RbNaZnO2 [C2/c] | MACE-MPA-0 (machine-learned potential) | ΔEf: -1.5 eV/atom
AgCoBa₂N₂ [No. 47] | AM05 | near-Fermi-level density of states (DOS, window half-width ≈ 0.4 eV): 0.651 states/eV per atom | largest on-site spin moment: 0.994 μB
In₄AuPd₅ [No. 71] | MACE-MPA-0 (machine-learned potential) | B0: 90 GPa
V₂HfN [No. 65] | SevenNet-l3i5 (machine-learned potential) (remark: doubtful: the cell is unstable against strain in DFT) | arithmetic mean of the Voigt and Reuss shear moduli: 58.14 GPa | E_VRH: 155.5 GPa | Voigt-Reuss-Hill Poisson ratio ν_VRH: 0.337 | polycrystalline P-wave velocity: 5.080 km s⁻¹ | isotropic aggregate VS: 2.517 km s⁻¹ | θD^el: 354.8 K
TiPtS2Se2 [P-3m1], -1.5% biaxial strain in the (11-20) plane | rVV10 | average volume per atom: 21 A^3/atom
GaAgLa₂ [No. 225], in the La₂AgSi lattice | r2SCAN+rVV10 | near-Fermi-level density of states (DOS, window half-width ≈ 0.2 eV): 0.911 states/eV per atom | avg. Fermi velocity vF: 2.694 10⁵ m/s
C₇H₇N₅O₂S [No. 2], at 3 gigapascals | r2SCAN+D3(BJ) | longest H–neighbour distance in the first coordination sphere: 1.082 Å | volumetric strain: -13.09 %
Pt₄Mo [No. 166] | HSE | near-Fermi-level density of states (DOS, window half-width ≈ 0.2 eV): 0.664 states/eV per atom
SnSc₃ [No. 221] | LDA (VWN) | near-Fermi-level density of states (DOS, window half-width ≈ 0.2 eV): 2.030 states/eV per atom | avg. Fermi velocity vF: 1.892 10⁵ m/s
quaternary Heusler CrFeCoGe [F-43m] | HISS | near-Fermi-level density of states (DOS, window half-width ≈ 0.2 eV): 0.409 states/eV per atom | spin polarisation of the electronic states near the Fermi level: 57.14 % | largest on-site spin moment: 3.591 μB
LaCu₃As₂ [No. 164] | DFT-LDA | ΔEf: -0.5 eV/atom
InSeCl₇ [No. 1], at 2 gigapascals | TM | calculated Eg (direct): 3.137 eV
Sc4Sb3Se [Cmmm], +0.5% biaxial strain in the (001) plane | r²SCAN | average volume per atom: 24 A^3/atom
Fe3Pt2Co3 [P-4m2] | EAM (force field) | lowest ω_opt(Γ) (< 0 if imaginary): 92.05 1/cm
Hf₃ScC₂Te₂ [No. 164], P3̄m1 atomic arrangement with 17% mixed pairs | HSE | near-Fermi-level density of states (DOS, window half-width ≈ 0.4 eV): 0.246 states/eV per atom
AlGaZn₂La [No. 44] | GGA-PBEsol | near-Fermi-level density of states (DOS, window half-width ≈ 0.2 eV): 0.290 states/eV per atom